{"compound": "PdCuSn₆ intermetallic", "space_group": "R-3, #148", "method": "LDA", "remark": "doubtful: it includes the strain energy of another functional's geometry", "heat of formation [eV atom⁻¹]": -0.10}
{"compound": "lanthanum rhodium platinum germanide (La₂RhPt₃Ge₄)", "space_group": "P-4m2, #115", "method": "PET-OMAD-S (machine-learned potential)", "heat of formation [eV atom⁻¹]": -0.98}
{"compound": "PbSiN2", "space_group": "I-42d", "method": "r2SCAN", "remark": "doubtful: two programs disagree under PBEsol", "heat of formation [eV atom⁻¹]": -0.48}
{"compound": "rubidium calcium magnesium arsenide (Rb₂CaMgAs₂)", "space_group": "P-4m2, #115", "method": "r2SCAN", "heat of formation [eV atom⁻¹]": -0.92}